CoGe in P6_3/mmc, #194 was studied in SevenNet-l3i5 (machine-learned potential), where its energy of formation equals -0.14 eV per atom.
Hf3Zr2O10 in I4/mmm was studied in SCAN (remark: doubtful: it includes the strain energy of another functional's geometry), where its energy of formation equals -3.82 eV per atom.
Cu3Te2 in P4mm was studied in WC, where its energy of formation equals 0.06 eV per atom.
CsPbI2Br in Pmmm (started as P21/m) was studied in WC (remark: doubtful: it includes the strain energy of another functional's geometry), where its energy of formation equals -1.22 eV per atom.